Q: What does mBEEF give for the (1 1 0) surface of Ir₂Ni (I4/mmm) (9.5 Å thick film) (remark: doubtful: it includes the strain energy of another functional's geometry)?
A: The surface energy is 3.0 J/m2.